DFT results

formula, space group, theory, result
Nb2GaC, R3m, SCAN, DOS within ~0.2 eV of EF 0.378 states/eV per atom; mean Fermi speed 5.033 10⁵ m/s
Nb5Cr, Cmmm, AM05, DOS within ~0.2 eV of EF 1.255 states/eV per atom